| crystal | symmetry | system | theory | calculated band gap [eV] |
|---|---|---|---|---|
| Y3Ru2Au(110) | P4/mmm | 4.8 Å slab | r²SCAN+D3(BJ)+SOC | 0.0 |